{"compound": "ZrTi5", "space_group": "P-6m2", "system": "at 10 GPa", "method": "r²SCAN", "density of states within about 0.2 eV of the Fermi level [states/eV per atom]": 0.806}
{"compound": "NiAl", "space_group": "R-3m", "system": "+3% biaxial strain in the (0001) plane", "method": "PBE", "density of states within about 0.2 eV of the Fermi level [states/eV per atom]": 0.404, "mean Fermi velocity [10⁵ m/s]": 6.439, "energy relative to the unstrained cell [meV/atom]": 18.59, "mean in-plane stress, positive in tension [GPa]": 7.148}